Compound; System; Functional; Remark; Result
interstitial N at the coincidence interface of Al3Sc(111) with two sheets of graphene; a single solute atom per 0.87 nm², 3:16 in-plane cell ratio, misoriented by 30°, graphene strained 1.8%/1.8%; r2SCAN+rVV10; "not checked against measurements; an idealized interface, with no sites tried inside the graphene"; free-surface segregation energy from an interstitial site in bulk Al3Sc (negative if bound) (solute on the graphene fracture surface) 4.95 eV
interstitial N at the coincidence interface of Al3Sc(111) with N-terminated WC-type TaN(0001); one solute atom per 0.87 nm², matched at 1:4 surface cells, rotated by 0°, TaN strained by -1.6% and -1.6%; r²SCAN; "not checked against measurements; an idealized interface, with no sites tried inside the TaN; the conductor would break within itself first; the fracture surfaces are metastable"; interstitial-solute segregation energy to the Al₃Sc fracture surface from bulk Al₃Sc (negative for favorable segregation) -0.73 eV
interstitial H at the coincidence interface of Al3Sc(111) with Si-terminated 3C-SiC(111); one solute atom per 1.16 nm², matched at 4:13 surface cells, rotated by 13.9°, SiC strained by 4.1% and 4.1%; r²SCAN; "not checked against measurements; an idealized interface, with no sites tried inside the SiC; the conductor would break within itself first"; interstitial-solute segregation energy to the Al₃Sc fracture surface from bulk Al₃Sc (negative for favorable segregation) -1.23 eV